crystal	method	remark	result
AlSb (110) [F-43m] on an InP (110) [F-43m] substrate	DFT-HSE06	-	valence band step from InP to AlSb 0.81 eV
F-43m AlP(110) on I-42d CuGaSe2(110), fit 2	r2SCAN+rVV10 with HSE06 band edges	this method missed its lab check	valence band step from CuGaSe2 to AlP -0.71 eV; conduction band step from CuGaSe2 to AlP 0.19 eV